Computed values

* gas-phase DEA reaction HOI + e⁻ → OH + I⁻: CCSD(T)//ωB97X-D3(BJ) (remark: not checked against measurements) thermochemical threshold energy at 0 K -0.93 eV
* fragmentation of an isolated GaH(NH2) molecule into GaH⁻ and NH2 upon electron attachment: ωB97M-V//ωB97X-D3(BJ) (remark: not checked against measurements) thermochemical threshold energy at 0 K 2.06 eV
* the gas-phase ion-pair formation e⁻ + GeCl2(NMe3) → GeCl2⁻ + NMe3⁺ + e⁻: ωB97M-V//ωB97X-D3(BJ) (remark: not checked against measurements) thermochemical threshold energy at 0 K 7.45 eV
* the gas-phase dissociative electron attachment e⁻ + SiMe(OMe)3 → SiMe(OMe)2⁻ + OCH3: r²SCAN-D4//ωB97X-D3(BJ) (remark: not checked against measurements) thermochemical threshold energy at 0 K 3.95 eV
* gas-phase DEA reaction WCl2 + e⁻ → WCl + Cl⁻: CCSD(T)//ωB97X-D3(BJ) (remark: not checked against measurements; a ground state's spin is unsure) thermochemical threshold energy at 0 K 0.96 eV
* the gas-phase ion-pair formation e⁻ + MoCl2(CO)2 → MoCl2(CO)⁻ + CO⁺ + e⁻: B2GP-PLYP-D3(BJ)//ωB97X-D3(BJ) (remark: not checked against measurements) thermochemical threshold energy at 0 K 13.51 eV
* gas-phase dissociative electron attachment e⁻ + ZnMe(SiH3) → ZnMe + SiH3⁻: B2GP-PLYP-D3(BJ)//ωB97X-D3(BJ) (remark: not checked against measurements) thermochemical threshold energy at 0 K 1.68 eV
* the gas-phase dissociative electron attachment e⁻ + SiH(NHtBu) → SiH⁻ + NHtBu: r²SCAN-D4//ωB97X-D3(BJ) (remark: not checked against measurements) thermochemical threshold energy at 0 K 2.68 eV
* dissociative ionization of gas-phase InCl(NH2) by electron impact to give In(NH2)⁺ + Cl + 2e⁻: ωB97M-V//ωB97X-D3(BJ) (remark: not checked against measurements) thermochemical threshold energy at 0 K 10.18 eV
* the gas-phase dissociative ionization e⁻ + ZrCl3(NEt2) → ZrCl2(NEt2) + Cl⁺ + 2 e⁻: ωB97M-V//ωB97X-D3(BJ) (remark: not checked against measurements) thermochemical threshold energy at 0 K 18.01 eV
* the gas-phase ion-pair formation e⁻ + IrClBr2 → IrBr2⁺ + Cl⁻ + e⁻: B2GP-PLYP-D3(BJ)//ωB97X-D3(BJ) (remark: not checked against measurements; a ground state's spin is unsure) thermochemical threshold energy at 0 K 8.61 eV
* gas-phase ion-pair formation e⁻ + SnMe3Ph → SnMe2Ph⁺ + CH3⁻ + e⁻: ωB97M-V//ωB97X-D3(BJ) (remark: not checked against measurements) thermochemical threshold energy at 0 K 9.02 eV